Simulation summary

Formula	Symmetry	System	Method	Remark	Eigenvalue of A(²⁹Si) closest to zero [MHz]	Intermediate-magnitude principal value of the ²⁹Si hyperfine tensor [MHz]	²⁹Si principal hyperfine coupling constant of largest magnitude [MHz]
4H-SiC	P63mc	Ru on Si's site, 4H polytype, charge +1, spin 1/2, on the hexagonal site of Si, about C1 symmetry, nucleus: Si with 4 C at 1.87 to 1.92 Å, 3.1 Å from the atom with the most spin	DFT-HSE06	sensitive to the k-mesh; the isotropic part lacks core polarization	-27.3	-27.5	-39.4